At the HSE06 hybrid DFT level, EuPtSn₂Si [I4mm, no. 107] shows a c13 of 60.20 GPa, a c33 of 135.5 GPa, a c44 of 42.28 GPa, a highest spin magnetic moment among all atomic sites of 6.983 Bohr magnetons, a Poisson's ratio ν_H in the Hill approximation of 0.287 and a polycrystalline P-wave velocity of 3.898 km s⁻¹.